DFT results

Formula; Space group; Case; Functional; Remark; Result
YMn2SiN; Cmcm; neutral Y vacancy, Y-rich; DFT (r2SCAN); -; ΔE_f 4.80 eV
V4Al23(10-11) surface; P63/mmc; V termination above Al; DFT (r2SCAN); -; workfunction 4.28 eV
cubic antiperovskite Mn3CuN(1 1 1) surface; -; N termination above Mn3Cu; DFT (r2SCAN); -; workfunction 4.88 eV
Mg2HgZnSe4; I-42m; Mg-on-Zn antisite, in the growth limit that most favours this defect; r2SCAN+rVV10 with HSE06 band edges; -; "defect formation energy of the +2 charge state for E_F at the valence band edge 0.33 eV; defect formation energy of the 0 charge state for E_F at the valence band edge 0.01 eV"
CdBeSe2; Pna21; Be vacancy defect; r2SCAN with HSE06 band edges; further charges may be stable; "(-/2-) level relative to the valence band maximum 1.25 eV; (-/2-) level's depth below the conduction band minimum 1.57 eV"
Y3ScO6; Ia-3; Pm on Y's site, in the growth that favours it most; r2SCAN with HSE06 band edges; -; formation energy with the Fermi level at midgap 0.36 eV
Ge3SiO8(20-21) surface; P3221; O termination above 3 O; DFT (r2SCAN); -; "position of filled surface states above the valence band edge 1.66 eV; offset of the empty surface band minimum below the bulk CBM 0.24 eV; mean tensile surface stress (τ_11 + τ_22)/2 1.7 N/m"
BaMg2OsH8(1 0 1) surface; P42/mmc; half a plane of H termination above H, from the bulk band edges; DFT (r2SCAN); -; conduction band minimum below the vacuum level 2.76 eV